Calculated properties

* Ba₆PtAu₂P (R3), neutral V(Au) (site 2 of 2), 40-atom supercell, elemental reference states: r²SCAN+D3(BJ)-ATM E_f 1.31 eV
* La3CrAl3Ge2 (P-62m): DFT (PBEsol) ΔHf -0.55 eV per atom
* GeSi₂ (P6₃/mmc), Sb(Ge), 1 of 12 replaced: rSCAN calculated maximum gap around the Fermi energy 0.293 eV, calculated E_LUMO − E_HOMO 0.000 eV
* Ti₄MnCu (P4/mmm), neutral Cu(Mn), 24-atom supercell, elemental reference states: MACE-MPA-0 (machine-learned potential) E_f 0.27 eV
* Tl₃PO₄ (trithallium phosphate) (P6₃), As(P), 1 of 4 replaced: r2SCAN meta-GGA calculated maximum gap around the Fermi energy 2.923 eV, calculated E_LUMO − E_HOMO 2.923 eV
* In₃Ga₃PAs₅ (Pm), neutral V(Ga) (site 1 of 3), calculated in a cell of 24 atoms: r2SCAN meta-GGA average outward movement of the atoms coordinating the defect site -0.194 Å, largest displacement magnitude among host-lattice atoms 0.392 Å
* Pt₄Pd₄Bi (I4/mmm): BEEF-vdW (remark: doubtful: it includes the strain energy of another functional's geometry) ΔHf -0.09 eV per atom
* LaPdAuAg (R3m): PET-OMat-S (machine-learned potential) Voigt–Reuss–Hill shear modulus 21.76 GPa, E_Hill 59.44 GPa, C11 117.0 GPa, C12 67.66 GPa, C13 54.27 GPa, C33 89.32 GPa
* Ge₃Si₂C (Cm): HSE06 hybrid DFT calculated band gap 0.00 eV
* TiMn2S6, neutral Mn vacancy in a sheet, 27-atom cell: DFT (PBEsol) work function φ 5.67 eV
* HfPo(112̄0) surface (P6₃/mmc), film 7.4 angstroms in thickness: DFT (PBEsol) calculated band gap 0.00 eV
* IrCo₆Ni (P6̄m2), neutral Hᵢ, calculated in a cell of 24 atoms: HSE06 hybrid DFT (remark: doubtful: the run may have ended in a false, metastable or unconverged electronic or spin state) DOS within ~0.4 eV of EF 0.231 states/eV per atom, spin polarization around the Fermi energy -12.78 %, cell spin magnetic moment 40.09 μ_B, largest atomic spin magnetic moment 2.135 μ_B
* In₃O₄ (I4₁/amd): rSCAN DOS within ~0.4 eV of EF 0.192 states/eV per atom
* Y₂Ir₄RhB₄ (Fmmm): r²SCAN-L (remark: doubtful: the average over energy may be far from the value at the Fermi level itself, and can even change the other way) DOS within ~0.4 eV of EF 0.271 states/eV per atom
* ordered InSe₀.₇₅S₀.₂₅ (Pm), two-dimensional structure, 1 layer thick: DFT-LDA (remark: doubtful) electron affinity 4.65 eV
* KLaGeSe₄ (P2₁): r2SCAN meta-GGA a-axis lattice constant 6.964 Å, b 7.117 Å, unit cell dimension c 9.048 Å